DFT results

When Hf2TaC2 (R-3m) is calculated with optB88-vdW, the DOS within ~0.2 eV of E_F is 0.699 states/eV per atom.